Computed values

Crystal  Method  Polaron stabilization energy [eV]  Activation barrier for site-to-site hopping [eV]  Optical depth of the localised level [eV]
hole polaron in rutile-type SnO2 strained by +1.3% and +1.3%  Ours   (PBEsol with a tuned U)  0.177  0.398  1.53